{"compound": "Nb2V3W2", "space_group": "C2/m", "method": "r2SCAN", "formation energy [eV per atom]": 0.00}
{"compound": "La3BiO2", "space_group": "I4/mmm", "method": "r2SCAN", "formation energy [eV per atom]": -2.42}
{"compound": "Cs2NaIrH6", "space_group": "P-3m1", "method": "r2SCAN", "formation energy [eV per atom]": -0.46}
{"compound": "Fe2Si3", "space_group": "P-3m1", "method": "r2SCAN", "formation energy [eV per atom]": -0.17}
{"compound": "Sr2NiPd4Sb3", "space_group": "P-4m2", "method": "r2SCAN", "formation energy [eV per atom]": -0.69}
{"compound": "Na3SbF6", "space_group": "P21/c", "method": "r2SCAN", "formation energy [eV per atom]": -2.72}
{"compound": "Rb2PbGeO4", "space_group": "Pmmn", "method": "r2SCAN", "formation energy [eV per atom]": -1.71}
{"compound": "Sr7Ca5", "space_group": "Cmmm", "method": "r2SCAN", "formation energy [eV per atom]": 0.00}
{"compound": "Ca2PdPt2", "space_group": "Immm", "method": "r2SCAN", "formation energy [eV per atom]": -0.91}
{"compound": "Cs2Nd2PaS6", "space_group": "C2/m", "method": "r2SCAN+rVV10", "formation energy [eV per atom]": -2.07}
{"compound": "Fe2Pd6Ga", "space_group": "Fmmm", "method": "r2SCAN", "formation energy [eV per atom]": -0.30}
{"compound": "RbAgRhF6", "space_group": "P312", "method": "r2SCAN", "formation energy [eV per atom]": -1.97}